First-principles data

| Crystal | Symmetry | Case | Functional | Remark | Result |
|---|---|---|---|---|---|
| bilayer In₂S₃ in the α-In₂Se₃ structure with oppositely polarized layers (octahedral sides inward, AbBcA BaCcB stacking) | - | sites lettered from the bottom, anions in capitals | HSE06 on r2SCAN+rVV10 geometries | not checked against measurements; a layer's own planes slip at some shifts, so it may keep its form only by symmetry | valence band maximum relative to the vacuum above (at 0.39 of the way from Γ to K) -5.995 eV; share of the valence band maximum on layer 1 from the bottom 50 %; share of the valence band maximum on layer 2 from the bottom 50 %; conduction band minimum relative to the vacuum above (at Γ) -4.064 eV; share of the conduction band minimum on layer 1 from the bottom 53 %; share of the conduction band minimum on layer 2 from the bottom 47 % |
| amorphous Al2O3 with 7.2 OH per nm² | - | MoO2Cl2 adsorbed on a full inhibitor layer of butylamine (bound by BuNH2 + OH* → C4H10N* + H2O; 3.6 per nm²), 1.11 nm² cell | transition-state theory on rev-vdW-DF2//r2SCAN+rVV10 | not checked against measurements; one patch of a glass that a learned potential made; the slab has a lower form; with estimated vibrations | Arrhenius activation energy of molecular desorption (400 °C) 0.76 eV; log10 of the rate constant of molecular desorption in s⁻¹ (250 °C) 10.4; log10 of the rate constant of molecular desorption in s⁻¹ (400 °C) 12.1; log10 of the rate constant of molecular desorption in s⁻¹ (550 °C) 13.1 |
| amorphous Ga-Zn oxide (Ga:Zn = 2:1) | - | O atom (neighbours Zn at 1.88 Å (which has 4 O), Zn at 1.91 Å (4 O), Zn at 1.95 Å (5 O); 2.32 Å from the defect) at an O vacancy (charge 0; the missing O was bonded to 2 Ga and 2 Zn; nearest metals Ga at 1.4 Å, Ga at 1.6 Å, Zn at 2.1 Å, Zn at 2.6 Å and Ga at 3.4 Å) | r2SCAN ΔSCF | not checked against measurements; a learned potential made the glass | core-level O 1s binding-energy shift (relative to its element's mean in the defect-free film) -1.33 eV |
| 4H-SiC | - | Ge-vacancy pair (Ge(Si)–V(C)), 4H polytype, charge -1, spin 1/2, on the hexagonal site of C and the hexagonal site of Si, about C1 symmetry, nucleus: C with 4 Si at 1.87 to 1.89 Å, 4.81 Å from the atom with the most spin | PBEsol on HSE06 geometries | - | isotropic ¹³C hyperfine coupling a 20.1 MHz; axial ¹³C hyperfine coupling b (A∥ = a + 2b) 3.33 MHz; net spin on the atom (in its Voronoi cell) 0.035 electrons |
| CH₂C(CH)OH(ads) on Cu(111) | - | - | rev-vdW-DF2 | this method missed its lab check | formation energy (against CH4(g), H2O(g) and H2(g)) 4.25 eV |
| Cl at the asymmetric 52.2° grain boundary (3 -4 0)/(2 -11 10) (Σ75) in bcc Mo | - | lowest arrangement found, 2.69 solute atoms per nm² | r2SCAN + Landauer transport | this method missed its lab check on pure metals' clean boundaries; the solute changed the boundary's structure | specific resistance added to the clean boundary's 0.212 fΩ m²; specific resistance 1.16 fΩ m²; mean electron reflection probability (incident from the (3 -4 0) grain) 58.0 %; mean electron reflection probability (incident from the (2 -11 10) grain) 57.3 %; Landauer conductance per area 0.4985 ×10¹⁵ S/m² |
| amorphous HfO₂ with 6.7 OH/nm² | - | reaction O-H* + MoCl5 → O-MoCl4* + HCl at a full inhibitor layer of butanethiol (bound by BuSH + OH* → C4H9S* + H2O; 3.3 per nm²), 1.19 nm² cell | r2SCAN+rVV10 | not checked against measurements; one patch of a glass that a learned potential made | reaction energy (from the separated reactants to the separated products) 0.33 eV |
| hydroxylated rutile SnO₂(110) with 4.7 terminal and 4.7 bridging OH groups per nm² | - | reaction O-H* + O-GaMe2* → (O)2GaMe* + CH4 (later ligand exchange; following O-H* + GaMe3 → O-GaMe2* + CH4; the grafted Ga is bonded to one O and one OH of the surface), 1.29 nm² cell | RPBE//r2SCAN+rVV10 | not checked against measurements; other bonds change too; sensitive to the slab's thickness | reaction energy (to the separated products) 0.06 eV; reaction energy (to the adsorbed products, before desorption) 0.49 eV; desorption energy of the gaseous product -0.43 eV |
| bare Ru(0001) | - | reaction Si(OH)(OtBu)3 → Si(OH)(OtBu)2* + OtBu* (Si(OH)(OtBu)3 = tris(tert-butoxy)(hydroxy)silane), 1.01 nm² cell | rev-vdW-DF2//r2SCAN+rVV10 | r2SCAN+rVV10 missed its lab check on barriers; crowded by its periodic images | activation barrier (from the adsorbed state) 0.48 eV; transition-state energy (relative to the separated reactants) -0.91 eV |
| zinc-blende InP | F-43m | Co on In's site, charge -1, 3 unpaired electrons, no free-carrier scattering | HSE06 (partly with r2SCAN force constants) + T-matrix and Boltzmann transport | the same calculation in r2SCAN missed its lab check on dopants that give free carriers; the defect's scattering is probably a little low; leaves out scattering by the defect's spin or reorientation | threshold defect concentration (lowering the lattice thermal conductivity at 300 K by 10%) 1.1e+19 cm⁻³; threshold defect concentration (lowering the lattice thermal conductivity at 300 K by 50%) 1.5e+20 cm⁻³ |
| gaseous MoF(NH2) | - | name: amidofluoromolybdenum | ωB97M-V without VV10//ωB97X-D3(BJ) | not checked against measurements | mean static electronic polarizability 8.53 Å³ |
| Gd_Hf at the 180° domain wall on (010) in polar orthorhombic Hf₀.₅Zr₀.₅O₂ (space group Pca2_1) | - | with the tetragonal pattern kept and the polar layers in register, cations ordered in planes that alternate along c, charge -1, defect at (0, 0, 0) of the non-polar parent's cell, one defect per 53 Å² of wall, wall moving with oxygen staying in its cation tetrahedron | HSE06 on r2SCAN+rVV10 geometries | not checked against measurements | barrier for the same area of wall without the defect 0.145 eV |